Simulation summary

CuO in P4/nmm, #129 was studied in LDA (remark: doubtful: it includes the strain energy of another functional's geometry), where its E_form equals -0.57 eV per atom. In the lab, CuO (C2/c) shows a formation enthalpy of -156.1 kJ/mol (from enthalpy of combustion of the metal).
Within HSE06, ordered AlSb0.5As0.5 in P-6m2, #187 (remark: doubtful: it includes the strain energy of another functional's geometry) is found to have an E_form of -0.15 eV per atom.
Within r2SCAN, ordered Cd0.75Zn0.25Te in R3m, #160 is found to have an E_form of -0.55 eV per atom.
Within LAK, B6P3NSb2 in P3m1, #156 is found to have an E_form of 0.19 eV per atom.
IAtCl2 in P-1 was studied in r2SCAN+D4, where its E_form equals -0.38 eV per atom.
Ba2SrHf3O9 in P4/mmm, #123 was studied in SevenNet-0 (machine-learned potential), where its E_form equals -3.41 eV per atom.
Within PBEsol+D3(BJ), ordered Hg0.5Mg0.5S in R3m, #160 is found to have an E_form of -0.88 eV per atom.
WAl2 in P6422 was studied in RPA@r2SCAN, where its E_form equals -0.03 eV per atom.
Within PET-OMAD-S (machine-learned potential), Au2CuIn in P4/mmm is found to have an E_form of -0.08 eV per atom.
Within MS0, Hf4AlCN4 in I4mm is found to have an E_form of -1.46 eV per atom.
Within vdW-DF-C09, Pt4AsN7 in R3 (remark: doubtful: it includes the strain energy of another functional's geometry) is found to have an E_form of 0.16 eV per atom.
Within PBEsol, Ni4InSn2Sb in I4/mmm, #139 is found to have an E_form of 0.08 eV per atom.